{"compound": "Mn2O3", "space_group": "R-3", "method": "r2SCAN+U", "elastic stiffness C11 [GPa]": 313, "elastic stiffness C12 [GPa]": 134, "elastic stiffness C13 [GPa]": 113, "elastic stiffness C33 [GPa]": 254, "elastic stiffness C44 [GPa]": 55.0, "elastic stiffness C14 [GPa]": 9.2}
{"compound": "C12H12N10O10S2Zn", "space_group": "P-1", "method": "r2SCAN+rVV10", "elastic stiffness C45 [GPa]": -1.6, "elastic stiffness C46 [GPa]": -2.6, "elastic stiffness C56 [GPa]": -1.2}
{"compound": "Sc3Ag2Zn4", "space_group": "C2/m", "method": "r²SCAN", "elastic stiffness C44 [GPa]": 44.7, "elastic stiffness C55 [GPa]": 48.1, "elastic stiffness C66 [GPa]": 48.8, "elastic stiffness C15 [GPa]": -21.5, "elastic stiffness C25 [GPa]": -9.6, "elastic stiffness C35 [GPa]": -13.3}
{"compound": "NiPdP", "space_group": "P4/nmm", "method": "r²SCAN", "remark": "elastically unstable", "elastic stiffness C11 [GPa]": 182, "elastic stiffness C12 [GPa]": 151, "elastic stiffness C13 [GPa]": 161, "elastic stiffness C33 [GPa]": 294, "elastic stiffness C44 [GPa]": 12.3, "elastic stiffness C66 [GPa]": -29.9}
{"compound": "Zr2Ni", "space_group": "C2/m", "method": "r²SCAN", "elastic stiffness C11 [GPa]": 142, "elastic stiffness C12 [GPa]": 72.7, "elastic stiffness C13 [GPa]": 105, "elastic stiffness C22 [GPa]": 187, "elastic stiffness C23 [GPa]": 99.5, "elastic stiffness C33 [GPa]": 174}
{"compound": "HfGeVO6", "space_group": "P4_2nm", "method": "r2SCAN+U", "elastic stiffness C11 [GPa]": 316, "elastic stiffness C12 [GPa]": 191, "elastic stiffness C13 [GPa]": 166, "elastic stiffness C33 [GPa]": 468, "elastic stiffness C44 [GPa]": 116, "elastic stiffness C66 [GPa]": 237}
{"compound": "PtRhTe3", "space_group": "R-3m", "method": "r2SCAN+rVV10", "elastic stiffness C11 [GPa]": 123, "elastic stiffness C12 [GPa]": 66.6, "elastic stiffness C13 [GPa]": 40.9, "elastic stiffness C33 [GPa]": 65.5, "elastic stiffness C44 [GPa]": 25.2, "elastic stiffness C14 [GPa]": 12.2}
{"compound": "CuSi2P3", "space_group": "Cc", "method": "r²SCAN", "elastic stiffness C44 [GPa]": 56.8, "elastic stiffness C55 [GPa]": 57.0, "elastic stiffness C66 [GPa]": 73.6, "elastic stiffness C15 [GPa]": 16.1, "elastic stiffness C25 [GPa]": -17.7, "elastic stiffness C35 [GPa]": -0.8}